DFT results

| compound | method | remark | result |
|---|---|---|---|
| amorphous Ta0.75Al0.25O2.25 | r2SCAN+rVV10 | a learned potential made the glass | average Born effective charge of Al 3.27 e; average Born effective charge of O -2.29 e; average Born effective charge of Ta 5.79 e |
| amorphous Ge0.49Sb0.12Se0.39 | r2SCAN+rVV10 | a learned potential made the glass; this method failed its lab check; its conductivities tend to be low | AF thermal conductivity at 100 K 0.181 W m-1 K-1; AF thermal conductivity at 150 K 0.194 W m-1 K-1; AF thermal conductivity at 200 K 0.200 W m-1 K-1; AF thermal conductivity at 250 K 0.202 W m-1 K-1; AF thermal conductivity at 400 K 0.205 W m-1 K-1; AF thermal conductivity at 500 K 0.206 W m-1 K-1 |
| amorphous Ge0.36Te0.28Se0.36 | r2SCAN+rVV10 | a learned potential made the glass | mass density 4.86 g/cm^3 |
| amorphous aluminum silicon oxynitride (Si/(Al+Si) = 0.4, N/(N+O) = 0.1) | r2SCAN+rVV10 | a learned potential made the glass | mass density 2.931 g/cm^3; Young's modulus of elasticity 132.604 GPa; average coordination number of the cations 4.281; mean nearest-neighbour bond distance 1.754 Å; E_form -2.874 eV atom⁻¹ |